Task: estimate the r2SCAN+U result for Yb2RhWO6 [C2/m].
Answer: field gradient Vzz (Rh) -8.82 ×10²¹ V/m², field gradient's asymmetry (Rh) 0.11, field gradient Vzz (W) -29.3 ×10²¹ V/m² and field gradient's asymmetry (W) 0.18

Q: What does r2SCAN+rVV10 give for Tl2SbBr5 [C2]?
A: The electrons per atom (filled shells, Tl 6s) is 2.0, the band centre from the valence band top (filled shells, Tl 6s) is -3.74 eV, the electrons per atom (filled shells, Tl 6p) is 0.8, the electrons per atom (filled shells, Sb 5s) is 1.9, the band centre from the valence band top (filled shells, Sb 5s) is -7.82 eV and the electrons per atom (filled shells, Sb 5p) is 2.2.

Task: estimate the r2SCAN result for BiCuS3 [Pnma].
Answer: elastic constant (C44) 21.8 GPa, elastic constant (C55) 12.3 GPa and elastic constant (C66) 13.8 GPa

Task: estimate the r2SCAN result for K3Np(PO4)2 [P21/m].
Answer: electron density of states mass 11 m_e, effective density of conduction states at 300 K 8.9e+20 per cm³, distance to the next conduction band of its spin 0.00 eV, distance to the conduction bottom of the other spin 0.78 eV, hole density of states mass 21 m_e and effective density of valence states at 300 K 2.4e+21 per cm³